Simulation summary

r2SCAN meta-GGA gives tetragonal CsRbLi2Te2 (P4mm) a lattice constant a of 5.011 Å, a lattice constant c of 8.196 Å, a density of 3.933 g/cm³, a mean distance to the nearest neighbour of 3.173 Å and a mean distance from Cs to its 14 nearest neighbours of 4.022 Å. rVV10 gives H (P63/mmc) (at 2 GPa) (remark: doubtful: two programs disagree under rVV10) a lowest optical phonon at the zone centre (negative if imaginary) of -204.9 cm⁻¹. r2SCAN meta-GGA predicts that tetragonal Fr2NbSeCl5 (I4mm) (+1.5% uniaxial strain along [001]) (remark: without LO-TO splitting) has a top optical phonon of 338 cm-1. DFT-LDA predicts that monoclinic In3GaP2Sb2 (Cm) (at 3 GPa) has a volume of 26.4 Å³/atom.